DFT results

TASK on r2SCAN geometries run on InAs:Cd (F-43m, N_Cd = 2.8×10²⁰ cm⁻³, 1.56% of In sites), periodic array of neutral dopants, at the undoped r2SCAN+rVV10 lattice, no spin-orbit coupling (remark: the same calculation in HSE06 missed its lab check) finished: blue shift of the absorption edge = 0.231 eV, hole Drude effective mass = 0.464 m₀, intraband plasma frequency = 0.908 eV
TASK on r2SCAN geometries run on Ge:P (Fd-3m, [P] = 6.8×10²⁰ cm⁻³, 1.56% of Ge sites), periodic array of neutral dopants, at the undoped r2SCAN lattice, no spin-orbit coupling, conduction band edge taken at L (remark: the same calculation in HSE06 missed its lab check) finished: ΔEBM (pristine host, rigid-band model, equal electron density) = 0.540 eV, optical mass for the same number of electrons added to the frozen bands of the undoped host = 0.166 m₀, unscreened ħω_p (undoped host, rigid bands, same electron concentration) = 2.38 eV
r²SCAN run on ZnO:Nb (P63mc, [Nb] = 2.6×10²¹ cm⁻³, 6.25% of Zn sites), periodic array of neutral dopants, at the undoped r2SCAN lattice, no spin-orbit coupling (remark: the same calculation in HSE06 missed its lab check) finished: ΔEBM (pristine host, rigid-band model, equal electron density) = 1.998 eV, optical mass for the same number of electrons added to the frozen bands of the undoped host = 0.584 m₀, unscreened ħω_p (undoped host, rigid bands, same electron concentration) = 2.50 eV
LAK on r2SCAN geometries run on InGaZnO4 (R3m) with Zr on 11.1% of the In sites (1.4×10²¹ cm⁻³), crystal with Ga and Zn in separate layers, periodic array of neutral dopants, at the undoped r2SCAN lattice, no spin-orbit coupling (remark: the same calculation in HSE06 missed its lab check) finished: ΔEBM (pristine host, rigid-band model, equal electron density) = 1.323 eV, optical mass for the same number of electrons added to the frozen bands of the undoped host = 0.466 m₀, unscreened ħω_p (undoped host, rigid bands, same electron concentration) = 2.01 eV
LAK on r2SCAN geometries run on Sn-doped InGaZnO4 (R3m, 6.25% of In sites, 7.7×10²⁰ cm⁻³), crystal with Ga and Zn in separate layers, periodic array of neutral dopants, at the undoped r2SCAN lattice, no spin-orbit coupling (remark: the same calculation in HSE06 missed its lab check) finished: ΔEBM (pristine host, rigid-band model, equal electron density) = 0.979 eV, optical mass for the same number of electrons added to the frozen bands of the undoped host = 0.394 m₀, unscreened ħω_p (undoped host, rigid bands, same electron concentration) = 1.64 eV
r²SCAN run on InGaZnO4 (R3m) with Hf on 6.25% of the Ga sites (7.7×10²⁰ cm⁻³), crystal with Ga and Zn in separate layers, periodic array of neutral dopants, at the undoped r2SCAN lattice, no spin-orbit coupling (remark: the same calculation in HSE06 missed its lab check) finished: ΔEBM (pristine host, rigid-band model, equal electron density) = 1.005 eV, optical mass for the same number of electrons added to the frozen bands of the undoped host = 0.391 m₀, unscreened ħω_p (undoped host, rigid bands, same electron concentration) = 1.64 eV
LAK on r2SCAN geometries run on Sn-doped InGaZnO4 (R3m, 4% of Ga sites, 4.9×10²⁰ cm⁻³), crystal with Ga and Zn in separate layers, periodic array of neutral dopants, at the undoped r2SCAN lattice, no spin-orbit coupling (remark: the same calculation in HSE06 missed its lab check) finished: ΔEBM (pristine host, rigid-band model, equal electron density) = 0.766 eV, optical mass for the same number of electrons added to the frozen bands of the undoped host = 0.359 m₀, unscreened ħω_p (undoped host, rigid bands, same electron concentration) = 1.37 eV
LAK on r2SCAN geometries run on Si-substituted InP (F-43m, In-site dopant fraction 6.25%, dopant concentration 1.2×10²¹ cm⁻³), periodic array of neutral dopants, at the undoped r2SCAN+rVV10 lattice, no spin-orbit coupling (remark: the same calculation in HSE06 missed its lab check; the sampled k-points may miss some valleys) finished: absorption-edge upshift ΔE (undoped host + jellium, same electron concentration n) = 0.997 eV, electron optical effective mass (undoped host, same electron concentration, jellium background) = 0.326 m₀, unscreened ωp of the jellium-compensated pristine host at equal electron concentration = 2.28 eV
r²SCAN run on Hf-doped InGaZnO4 (R3m, 6.25% of Zn sites, 7.7×10²⁰ cm⁻³), crystal with Ga and Zn in separate layers, periodic array of neutral dopants, at the undoped r2SCAN lattice, no spin-orbit coupling (remark: the same calculation in HSE06 missed its lab check) finished: ΔEBM (pristine host, rigid-band model, equal electron density) = 1.439 eV, optical mass for the same number of electrons added to the frozen bands of the undoped host = 0.498 m₀, unscreened ħω_p (undoped host, rigid bands, same electron concentration) = 2.06 eV
HSE06 on r2SCAN geometries run on SnO2 (P42/mnm) at a substitutional Cl doping level of 8.6×10²⁰/cm³ (1.56% of O positions), periodic array of neutral dopants, at the undoped r2SCAN lattice, site symmetry mm2, no spin-orbit coupling (remark: this method missed its lab check; another form is close in energy, and other methods may prefer it) finished: ΔEBM (pristine host, rigid-band model, equal electron density) = 1.295 eV, optical mass for the same number of electrons added to the frozen bands of the undoped host = 0.361 m₀, unscreened ħω_p (undoped host, rigid bands, same electron concentration) = 1.81 eV
HSE06 on r2SCAN geometries run on β-Ga2O3 (C2/m) with Sn on 4.17% of the Ga sites (1.6×10²¹ cm⁻³), periodic array of neutral dopants, site beside 6 O, at the undoped r2SCAN lattice, site symmetry m, no spin-orbit coupling (remark: this method missed its lab check) finished: ΔEBM (pristine host, rigid-band model, equal electron density) = 1.395 eV, optical mass for the same number of electrons added to the frozen bands of the undoped host = 0.466 m₀, unscreened ħω_p (undoped host, rigid bands, same electron concentration) = 2.17 eV
HSE06 on r2SCAN geometries run on Ge:P (Fd-3m, [P] = 3.4×10²⁰ cm⁻³, 0.781% of Ge sites), periodic array of neutral dopants, at the undoped r2SCAN lattice, no spin-orbit coupling, conduction band edge taken at L (remark: this method missed its lab check; the sampled k-points may miss some valleys) finished: absorption-edge upshift ΔE (undoped host + jellium, same electron concentration n) = 0.345 eV, electron optical effective mass (undoped host, same electron concentration, jellium background) = 0.145 m₀, unscreened ωp of the jellium-compensated pristine host at equal electron concentration = 1.80 eV